First-principles data

With vdW-DF-cx, we obtain for ordered Sn0.5Si0.5As [#122] (remark: without LO-TO splitting) a highest Γ-point phonon frequency of 388 cm^-1.